DFT results

LiCuInAlSe4 (space group I-4)
functional: HISS
elastic stiffness constant C33: 74.97 GPa
elastic stiffness constant C44: 30.79 GPa
highest phonon frequency at q = 0 for the cell used in the calculation: 380.8 1/cm
mixing energy relative to Cu2InAlSe4 and Li2InAlSe4 in the I-4 structure: 5.223 meV/atom
Poisson's ratio from the Hill-averaged bulk and shear moduli: 0.304
vL (polycrystal): 4.182 km/s

Ti2Ru4IrAl3 (space group P4mm)
functional: DFT (PBEsol)
elastic stiffness constant C33: 394.3 GPa
elastic stiffness constant C44: 103.1 GPa
Poisson's ratio from the Hill-averaged bulk and shear moduli: 0.284
vL (polycrystal): 6.406 km/s
shear sound speed (polycrystalline): 3.520 km/s
θD^el: 489.2 K